Relaxed structures from a DFT study of interstitial Au at the 30° Shockley partial in Si (Fd-3m)

They can include metastable forms and reference structures, such as a clean host or a free molecule. Learned potentials proposed many of the starting structures, and made any amorphous part.

The defect in the dipole's cell (AuSi576, charge +1), relaxed in r2SCAN:
577
Lattice="20.5541 -18.8822 0.9265 19.5229 18.8822 -0.7957 0 0 15.3992" pbc="T T T"
Si 11.992 9.028 -0.316
Si 27.568 9.821 -0.258
Si 25.382 6.671 -0.165
Si 25.362 9.02 -0.18
Si 14.233 9.805 -0.204
Si 14.261 12.173 -0.187
Si 16.549 3.531 -0.081
Si 23.229 3.53 -0.057
Si 16.498 5.887 -0.149
Si 23.173 5.882 -0.117
Si 18.723 6.666 -0.119
Si 18.706 9.022 -0.138
Si 20.929 9.806 -0.133
Si 20.94 12.162 -0.108
Si 16.504 12.945 -0.122
Si 23.159 12.949 -0.133
Si 16.569 15.304 -0.055
Si 23.195 15.305 -0.07
Si 21.02 2.739 -0.036
Si 18.809 16.103 -0.026
Si 12.377 -0.411 0.141
Si 18.918 -0.397 0.093
Si 14.548 0.388 0.072
Si 21.126 0.386 0.081
Si 12.421 -2.779 0.265
Si 25.752 -2.737 0.261
Si 28.089 -6.661 0.406
Si 10.287 -6.035 0.434
Si 10.283 -3.726 0.434
Si 30.336 -3.455 0.446
Si 30.326 -5.844 0.506
Si 8.048 -6.728 0.558
Si 5.877 -2.771 0.668
Si 32.62 -2.756 0.784
Si 5.953 -0.39 0.844
Si 3.789 0.411 0.933
Si 30.808 0.612 0.858
Si 32.92 -0.42 1.075
Si 39.57 -0.411 1.056
Si 37.386 0.4 1.094
Si 4.066 2.764 1.156
Si 6.334 3.53 1.239
Si 6.377 5.894 1.317
Si 33.133 3.599 1.391
Si 30.926 2.862 1.522
Si 33.138 5.941 1.462
Si 8.626 6.647 1.518
Si 28.703 6.71 1.623
Si 28.692 9.051 1.643
Si 10.874 9.839 1.582
Si 9.184 -0.624 1.714
Si 10.949 2.694 1.679
Si 13.135 5.878 1.682
Si 15.357 9.027 1.735
Si 13.172 3.515 1.763
Si 26.557 3.54 1.806
Si 19.842 5.879 1.815
Si 26.507 5.893 1.75
Si 15.366 6.666 1.76
Si 22.058 6.663 1.806
Si 22.037 9.016 1.789
Si 17.589 9.806 1.783
Si 24.253 9.799 1.753
Si 24.254 12.148 1.774
Si 17.608 12.166 1.808
Si 19.837 12.951 1.825
Si 17.679 2.743 1.867
Si 24.355 2.743 1.87
Si 19.897 3.525 1.875
Si 19.89 15.308 1.894
Si 22.115 16.106 1.878
Si 15.595 -0.4 2.044
Si 22.28 -0.403 2.004
Si 28.937 -0.383 1.963
Si 11.244 0.368 2.037
Si 17.8 0.391 2.01
Si 24.49 0.392 1.979
Si 17.97 -16.113 2.082
Si 20.195 -15.316 2.069
Si 20.242 -12.959 2.144
Si 20.178 -3.535 2.117
Si 15.725 -2.754 2.129
Si 22.397 -2.755 2.127
Si 15.824 -12.155 2.19
Si 22.472 -12.176 2.163
Si 15.823 -9.806 2.223
Si 22.488 -9.816 2.195
Si 18.039 -9.024 2.188
Si 24.721 -9.038 2.244
Si 18.015 -6.671 2.178
Si 24.711 -6.675 2.225
Si 13.57 -5.905 2.241
Si 20.233 -5.889 2.171
Si 13.526 -3.552 2.192
Si 26.907 -3.519 2.223
Si 11.388 -9.064 2.346
Si 26.943 -5.885 2.303
Si 9.169 -2.883 2.325
Si 29.143 -2.716 2.307
Si 29.199 -9.852 2.404
Si 11.375 -6.726 2.369
Si 31.447 -6.659 2.47
Si 6.941 -5.955 2.498
Si 6.961 -3.617 2.543
Si 33.698 -5.909 2.654
Si 33.753 -3.541 2.721
Si 7.255 0.367 2.693
Si 36.02 -2.782 2.802
Si 2.723 -0.408 2.853
Si 0.535 0.4 2.9
Si 36.288 -0.427 2.997
Si 34.118 0.405 3.074
Si 7.478 2.707 3.147
Au 31.342 0.197 3.211
Si 34.187 2.77 3.3
Si 32.03 6.703 3.408
Si 9.747 3.433 3.535
Si 29.833 3.594 3.51
Si 9.752 5.824 3.477
Si 29.814 5.936 3.529
Si 11.991 9.028 3.534
Si 11.987 6.647 3.579
Si 14.23 9.811 3.647
Si 27.579 9.815 3.585
Si 14.317 2.735 3.73
Si 27.664 2.755 3.741
Si 16.494 5.882 3.701
Si 23.181 5.882 3.729
Si 18.72 6.663 3.73
Si 25.391 6.672 3.679
Si 18.706 9.021 3.71
Si 25.368 9.023 3.666
Si 20.93 9.806 3.715
Si 14.252 12.181 3.669
Si 20.946 12.163 3.739
Si 23.168 12.95 3.714
Si 16.494 12.951 3.734
Si 21.026 2.74 3.809
Si 16.543 3.525 3.77
Si 23.235 3.528 3.787
Si 16.55 15.311 3.808
Si 23.217 15.308 3.775
Si 18.789 16.103 3.83
Si 18.951 -0.398 3.926
Si 25.596 -0.396 3.936
Si 21.155 0.387 3.912
Si 27.805 0.404 3.889
Si 21.279 -16.115 3.985
Si 16.878 -15.31 4.028
Si 23.521 -15.32 4.014
Si 19.055 -2.751 4.031
Si 12.225 -0.429 4.046
Si 14.438 0.386 3.951
Si 16.914 -12.953 4.101
Si 23.576 -12.962 4.091
Si 19.136 -12.17 4.077
Si 19.145 -9.813 4.11
Si 21.37 -9.032 4.116
Si 21.351 -6.674 4.104
Si 16.901 -5.894 4.104
Si 23.579 -5.896 4.135
Si 16.847 -3.541 4.053
Si 23.528 -3.539 4.073
Si 12.415 -2.774 4.122
Si 25.754 -2.748 4.116
Si 25.818 -12.188 4.159
Si 12.507 -9.843 4.237
Si 25.842 -9.821 4.183
Si 14.711 -9.034 4.158
Si 14.691 -6.683 4.153
Si 28.082 -9.043 4.301
Si 28.085 -6.663 4.257
Si 10.245 -5.914 4.29
Si 10.225 -3.553 4.297
Si 30.335 -3.458 4.308
Si 8.045 -6.722 4.405
Si 30.324 -5.847 4.362
Si 5.919 -2.792 4.509
Si 6.134 -0.43 4.631
Si 32.63 -2.791 4.666
Si 3.927 0.392 4.737
Si 39.486 -0.41 4.935
Si 32.979 -0.468 5
Si 37.287 0.402 4.993
Si 4.084 2.756 4.995
Si 6.347 3.52 5.073
Si 6.384 5.888 5.158
Si 33.134 3.623 5.256
Si 33.136 5.96 5.32
Si 8.63 6.644 5.364
Si 10.873 9.836 5.433
Si 30.888 0.611 5.52
Si 10.922 2.68 5.544
Si 30.925 2.913 5.484
Si 13.126 5.868 5.534
Si 28.705 6.696 5.482
Si 28.693 9.04 5.488
Si 13.158 3.5 5.617
Si 26.502 5.895 5.599
Si 15.36 6.659 5.609
Si 15.355 9.022 5.582
Si 22.037 9.015 5.636
Si 17.588 9.802 5.63
Si 24.252 9.796 5.6
Si 24.251 12.144 5.626
Si 17.684 2.743 5.712
Si 24.345 2.742 5.72
Si 19.9 3.526 5.721
Si 26.543 3.543 5.659
Si 19.844 5.88 5.66
Si 22.06 6.663 5.651
Si 17.611 12.162 5.653
Si 19.841 12.95 5.67
Si 19.897 15.308 5.735
Si 22.124 16.106 5.717
Si 15.629 -0.402 5.848
Si 17.825 0.391 5.829
Si 24.457 0.389 5.84
Si 17.951 -16.114 5.939
Si 20.182 -15.318 5.921
Si 22.256 -0.404 5.858
Si 28.862 -0.416 5.91
Si 20.233 -12.961 5.996
Si 15.826 -12.152 6.044
Si 22.464 -12.175 6.015
Si 22.483 -9.817 6.045
Si 18.038 -9.024 6.04
Si 18.013 -6.672 6.032
Si 20.23 -5.891 6.023
Si 13.532 -3.557 6.039
Si 20.174 -3.537 5.969
Si 15.729 -2.755 5.97
Si 22.391 -2.756 5.978
Si 11.09 0.349 5.985
Si 15.822 -9.804 6.076
Si 24.716 -9.04 6.096
Si 24.705 -6.679 6.077
Si 13.575 -5.91 6.082
Si 26.899 -3.534 6.08
Si 11.388 -9.072 6.166
Si 11.378 -6.734 6.167
Si 26.939 -5.897 6.157
Si 29.138 -2.744 6.181
Si 29.199 -9.855 6.253
Si 31.442 -6.664 6.326
Si 9.144 -2.874 6.302
Si 6.936 -5.958 6.351
Si 6.944 -3.621 6.42
Si 33.691 -5.917 6.521
Si 33.739 -3.552 6.614
Si 2.774 -0.406 6.643
Si 7.096 0.396 6.643
Si 35.995 -2.773 6.668
Si 0.577 0.4 6.703
Si 36.144 -0.406 6.895
Si 9.144 -0.622 6.957
Si 33.929 0.453 7.039
Si 7.45 2.725 7.016
Si 34.164 2.805 7.171
Si 9.745 5.829 7.331
Si 32.024 6.725 7.272
Si 9.733 3.442 7.391
Si 29.809 3.62 7.44
Si 29.808 5.96 7.408
Si 11.984 6.647 7.43
Si 11.992 9.026 7.384
Si 27.57 9.815 7.422
Si 16.499 5.885 7.548
Si 25.383 6.669 7.529
Si 25.363 9.018 7.515
Si 14.234 9.801 7.498
Si 14.261 12.167 7.518
Si 14.33 2.735 7.575
Si 27.641 2.771 7.592
Si 16.55 3.53 7.616
Si 23.226 3.529 7.637
Si 23.173 5.881 7.577
Si 18.724 6.665 7.577
Si 18.707 9.021 7.558
Si 20.93 9.805 7.563
Si 20.941 12.161 7.588
Si 16.501 12.949 7.577
Si 23.16 12.948 7.563
Si 16.565 15.309 7.65
Si 23.197 15.304 7.626
Si 21.018 2.739 7.659
Si 18.805 16.103 7.674
Si 21.287 -16.116 7.827
Si 12.378 -0.412 7.839
Si 18.917 -0.398 7.783
Si 25.558 -0.405 7.789
Si 14.549 0.388 7.768
Si 21.124 0.386 7.766
Si 27.737 0.42 7.773
Si 16.871 -15.312 7.887
Si 23.529 -15.323 7.853
Si 23.579 -12.964 7.934
Si 19.132 -12.172 7.93
Si 16.84 -3.536 7.905
Si 23.522 -3.543 7.924
Si 19.048 -2.751 7.882
Si 16.909 -12.954 7.957
Si 25.823 -12.196 8.003
Si 19.144 -9.815 7.961
Si 25.842 -9.827 8.031
Si 14.707 -9.029 8.011
Si 21.368 -9.034 7.968
Si 14.682 -6.68 8.006
Si 21.349 -6.677 7.954
Si 16.893 -5.89 7.956
Si 23.575 -5.899 7.986
Si 12.422 -2.779 7.963
Si 25.746 -2.754 7.971
Si 12.493 -9.812 8.092
Si 28.083 -6.668 8.112
Si 10.288 -6.037 8.13
Si 10.284 -3.728 8.131
Si 28.081 -9.047 8.152
Si 8.05 -6.733 8.245
Si 30.321 -5.853 8.219
Si 30.323 -3.466 8.176
Si 5.878 -2.77 8.363
Si 32.593 -2.721 8.523
Si 5.955 -0.391 8.536
Si 3.792 0.412 8.623
Si 39.543 -0.41 8.743
Si 37.346 0.403 8.795
Si 4.066 2.765 8.853
Si 6.334 3.53 8.937
Si 32.794 -0.374 8.961
Si 6.377 5.894 9.016
Si 33.109 3.621 9.135
Si 33.131 5.958 9.176
Si 8.626 6.645 9.218
Si 28.681 6.75 9.326
Si 28.68 9.081 9.338
Si 10.876 9.833 9.284
Si 9.185 -0.625 9.412
Si 10.95 2.693 9.379
Si 30.901 2.887 9.365
Si 13.136 5.876 9.381
Si 15.36 9.021 9.433
Si 24.253 9.799 9.449
Si 13.174 3.514 9.463
Si 26.533 3.552 9.518
Si 19.841 5.88 9.511
Si 26.495 5.905 9.451
Si 15.368 6.661 9.458
Si 22.058 6.664 9.502
Si 22.037 9.016 9.485
Si 17.591 9.804 9.479
Si 24.254 12.148 9.47
Si 17.612 12.163 9.503
Si 19.84 12.949 9.521
Si 17.679 2.743 9.565
Si 24.337 2.747 9.57
Si 19.896 3.526 9.572
Si 19.896 15.306 9.589
Si 22.119 16.105 9.574
Si 15.595 -0.4 9.741
Si 22.243 -0.403 9.702
Si 28.811 -0.383 9.722
Si 11.245 0.367 9.735
Si 17.799 0.391 9.704
Si 24.435 0.393 9.688
Si 17.966 -16.114 9.787
Si 20.192 -15.318 9.767
Si 20.24 -12.961 9.844
Si 20.172 -3.538 9.817
Si 15.725 -2.753 9.828
Si 22.388 -2.755 9.828
Si 15.821 -12.153 9.898
Si 22.47 -12.178 9.862
Si 15.821 -9.805 9.925
Si 22.485 -9.819 9.895
Si 18.037 -9.025 9.889
Si 24.717 -9.042 9.945
Si 18.013 -6.672 9.878
Si 24.704 -6.681 9.927
Si 13.57 -5.903 9.94
Si 20.23 -5.891 9.871
Si 13.527 -3.55 9.89
Si 26.893 -3.532 9.936
Si 11.385 -9.059 10.046
Si 26.936 -5.895 10.009
Si 9.17 -2.885 10.023
Si 29.119 -2.713 10.028
Si 30.878 0.624 9.974
Si 29.199 -9.855 10.105
Si 11.375 -6.722 10.068
Si 31.45 -6.667 10.174
Si 6.941 -5.954 10.188
Si 6.961 -3.616 10.236
Si 33.699 -5.911 10.356
Si 33.746 -3.544 10.427
Si 7.255 0.365 10.39
Si 36.015 -2.778 10.505
Si 2.728 -0.409 10.537
Si 0.541 0.402 10.58
Si 36.289 -0.423 10.713
Si 34.125 0.389 10.793
Si 7.477 2.705 10.846
Si 34.202 2.768 10.998
Si 32.025 6.724 11.121
Si 9.747 3.431 11.235
Si 9.752 5.822 11.177
Si 29.783 6.039 11.243
Si 11.994 9.023 11.234
Si 29.785 3.73 11.251
Si 11.988 6.644 11.279
Si 14.234 9.803 11.344
Si 27.568 9.839 11.281
Si 14.318 2.736 11.43
Si 27.65 2.772 11.437
Si 16.495 5.881 11.401
Si 23.173 5.887 11.429
Si 18.722 6.663 11.429
Si 25.382 6.68 11.382
Si 18.708 9.02 11.409
Si 25.363 9.03 11.368
Si 20.932 9.805 11.414
Si 14.26 12.17 11.361
Si 20.947 12.162 11.437
Si 16.501 12.945 11.429
Si 23.169 12.949 11.412
Si 21.019 2.742 11.51
Si 16.545 3.524 11.47
Si 23.225 3.535 11.489
Si 16.561 15.303 11.498
Si 23.219 15.307 11.473
Si 18.799 16.102 11.525
Si 18.937 -0.397 11.627
Si 25.516 -0.398 11.643
Si 21.133 0.39 11.615
Si 27.69 0.406 11.615
Si 21.283 -16.115 11.683
Si 16.885 -15.31 11.733
Si 23.523 -15.32 11.711
Si 19.052 -2.75 11.731
Si 12.227 -0.427 11.746
Si 14.441 0.386 11.65
Si 16.919 -12.953 11.803
Si 23.578 -12.961 11.79
Si 19.139 -12.169 11.778
Si 19.145 -9.813 11.81
Si 21.369 -9.032 11.816
Si 21.348 -6.676 11.805
Si 16.901 -5.891 11.804
Si 23.574 -5.898 11.836
Si 16.845 -3.539 11.753
Si 23.519 -3.542 11.775
Si 12.416 -2.772 11.821
Si 25.738 -2.746 11.822
Si 25.82 -12.187 11.858
Si 12.508 -9.827 11.941
Si 25.843 -9.82 11.883
Si 14.713 -9.025 11.86
Si 14.692 -6.677 11.853
Si 28.083 -9.041 12.002
Si 28.09 -6.661 11.959
Si 10.244 -5.91 11.989
Si 10.225 -3.55 11.996
Si 30.342 -3.454 12.008
Si 8.039 -6.705 12.103
Si 30.329 -5.843 12.058
Si 5.921 -2.795 12.208
Si 32.631 -2.738 12.347
Si 6.132 -0.432 12.328
Si 3.924 0.392 12.433
Si 30.933 0.628 12.455
Si 39.531 -0.413 12.622
Si 32.993 -0.404 12.691
Si 37.355 0.399 12.665
Si 4.084 2.755 12.694
Si 6.347 3.519 12.772
Si 33.136 3.62 12.943
Si 6.385 5.888 12.857
Si 33.143 5.957 13.018
Si 30.931 2.893 13.079
Si 8.631 6.644 13.063
Si 10.876 9.836 13.13
Si 10.922 2.68 13.244
Si 13.126 5.867 13.235
Si 28.674 6.765 13.182
Si 28.677 9.091 13.193
Si 13.158 3.499 13.317
Si 26.493 5.904 13.302
Si 15.361 6.657 13.309
Si 15.357 9.021 13.282
Si 22.036 9.016 13.338
Si 17.59 9.8 13.33
Si 24.251 9.799 13.304
Si 24.249 12.147 13.329
Si 17.683 2.744 13.415
Si 24.338 2.748 13.421
Si 19.899 3.527 13.425
Si 26.537 3.549 13.359
Si 19.843 5.881 13.363
Si 22.059 6.664 13.355
Si 17.614 12.159 13.352
Si 19.843 12.949 13.37
Si 19.9 15.306 13.434
Si 22.127 16.106 13.416
Si 28.996 -0.341 13.475
Si 17.824 0.393 13.536
Si 24.414 0.395 13.545
Si 17.972 -16.114 13.633
Si 20.194 -15.313 13.621
Si 15.629 -0.4 13.552
Si 22.226 -0.404 13.563
Si 20.241 -12.956 13.695
Si 22.47 -12.17 13.715
Si 15.829 -12.148 13.742
Si 22.488 -9.811 13.745
Si 18.04 -9.022 13.74
Si 18.013 -6.67 13.732
Si 20.229 -5.891 13.723
Si 13.533 -3.553 13.739
Si 20.171 -3.537 13.669
Si 15.73 -2.753 13.671
Si 22.386 -2.755 13.68
Si 11.089 0.348 13.686
Si 15.824 -9.801 13.775
Si 24.722 -9.032 13.795
Si 24.715 -6.668 13.775
Si 13.576 -5.904 13.782
Si 26.917 -3.505 13.776
Si 11.386 -9.06 13.87
Si 11.379 -6.725 13.869
Si 26.949 -5.875 13.853
Si 29.155 -2.683 13.857
Si 29.201 -9.855 13.952
Si 31.449 -6.664 14.019
Si 9.144 -2.873 14.003
Si 6.934 -5.956 14.057
Si 6.943 -3.62 14.124
Si 33.7 -5.918 14.203
Si 33.753 -3.555 14.271
Si 2.784 -0.406 14.346
Si 7.09 0.394 14.344
Si 36.015 -2.78 14.356
Si 0.594 0.399 14.404
Si 36.259 -0.421 14.571
Si 34.097 0.419 14.623
Si 9.141 -0.621 14.657
Si 7.448 2.723 14.717
Si 34.196 2.782 14.834
Si 29.821 3.657 15.038
Si 9.745 5.829 15.031
Si 32.029 6.729 14.96
Si 9.732 3.441 15.091
Si 29.806 5.986 15.059
Si 11.983 6.648 15.13
Si 14.33 2.735 15.276
Si 27.668 2.766 15.275
Si 25.584 -0.388 15.446
Si 27.795 0.405 15.4
Si 21.293 -16.115 15.528
Si 16.886 -15.309 15.577
Si 23.532 -15.322 15.554
Si 23.582 -12.963 15.634
Si 19.139 -12.168 15.628
Si 16.84 -3.535 15.606
Si 23.53 -3.536 15.62
Si 19.049 -2.75 15.583
Si 16.919 -12.953 15.65
Si 25.825 -12.193 15.703
Si 19.148 -9.812 15.66
Si 25.845 -9.824 15.73
Si 14.71 -9.025 15.709
Si 21.372 -9.03 15.667
Si 14.684 -6.677 15.705
Si 21.354 -6.673 15.653
Si 16.894 -5.888 15.656
Si 23.58 -5.893 15.683
Si 12.498 -9.809 15.79
Si 28.084 -9.042 15.849
